Calculated properties

DD-RSH-CAM predicts that VOBr₃ (Aem2) has a theoretical bandgap of 4.49 eV.
PET-OMat-S (machine-learned potential) predicts that Ni₅CuAl₄ (P4/mmm) has a formation energy per atom of -0.53 eV atom⁻¹.
PBEsol+D3(BJ) gives Hf₂NbMo₃ (R3̄m) (-2% (0001) biaxial strain) an electronic density of states near the Fermi level (within about 0.2 eV) of 0.582 states/eV per atom, an energy difference ΔE with respect to the unstrained lattice of 15.51 meV per atom and an average of the two in-plane principal stresses (tension taken as positive) of -7.284 GPa.
r2SCAN gives In₃SbAs₂ (Imm2) a V/N of 30.6 Å3/atom.
PBEsol gives LiSeAsS (Cm) an electron effective mass m* of 0.09 m0.
MACE-MPA-0 (machine-learned potential) gives PtCu₃Al (Imm2) a bulk elastic modulus of 149 GPa.
mBEEF gives TaAl₂ (P6₄22) an electronic density of states near the Fermi level (within about 0.2 eV) of 0.686 states/eV per atom.
PBEsol predicts that ZrHfCu (P4/nmm) has a V/N of 18.4 Å3/atom.
HSEsol predicts that C₁₃H₆S₁₂ (P1̄) has a theoretical lowest direct band-gap energy E_dir of 1.943 eV.
HSE06 predicts that ZnS (P3m1) has a theoretical bandgap of 3.28 eV. Measurements on ZnS (zincblende, F-43m) find a band gap of 3.66 eV (300 K, direct).
HSE06 predicts that Zr2Ni12Si7 (P-3) (-3.6% biaxial strain in the (11-20) plane, other dimensions held) has a theoretical bandgap of 0.00 eV.
vdW-DF3-opt2 gives Ag₆ZnGa (P4/mmm) a formation energy per atom of -0.02 eV atom⁻¹.